Calculated properties

With DFT (r2SCAN), we obtain for orthorhombic ScMoC$_2$ (No. 63) a magnetic moment of 0.00 Bohr magnetons per atom. With DFT (r2SCAN), we obtain for ZrCu2P2 (P-3m1) a mean atomic volume of 15.4 Å^3/atom.